r2SCAN+rVV10 run on bilayer of GaSe-type GaInS2 (S-Ga-In-S from the bottom) on SnS2 sliding from AbC AbbA to AbC BccB stacking, stacking notation starts at the bottom, capitals mark anions, common in-plane lattice imposed on the layers (remark: not checked against measurements) finished: lattice parameter a = 3.682 Å, in-plane biaxial strain of the SnS2 layer = 0.74 %, biaxial strain of the GaSe-type GaInS2 (S-Ga-In-S from the bottom) layer = -0.74 %, magnitude of the electrostatic potential step across a lone GaSe-type GaInS2 layer on this lattice = 0.437 V, change in the electrostatic potential offset (upper vacuum plateau minus lower) = 8.7 mV, switchable 2D polarisation (half the magnitude of the change in vertical dipole per unit area) = 0.039 pC/m